First-principles data

Formula & Symmetry & Case & Method & Result \\
\hline
(100) tetragonal Cr$_{2}$B surface & - & half a layer of B termination above Cr & r²SCAN & Δz of surface B (positive away from the slab center) -0.17 Å \\
(001) tetragonal Al$_{2}$SiTe surface & I$\bar{4}$2d & half a layer of Al termination above SiTe & r2SCAN+rVV10 & Δz of surface Al (positive away from the slab center) -1.53 Å \\